Computed values

HSE06 on r2SCAN geometries predicts that a Ga atom (bonded to 4 O; 2.25 Å from the defect) at interstitial H (charge -1; as a hydroxyl; nearest metals Ga at 2.2 Å, In at 2.5 Å, Zn at 2.6 Å, Ga at 2.7 Å and Ga at 2.8 Å) in a-InGaZnO<sub>4</sub> obtained at a quenching rate of 3 K ps⁻¹ (remark: such values missed their lab check; a learned potential made the glass; it may ionize in a larger cell; metals trap two of the electrons, and in HSE06 such forms are almost never as stable as charge +1; includes a lasting rearrangement of the glass) has a quadrupole coupling C_Q of ⁷¹Ga of 9.6 MHz.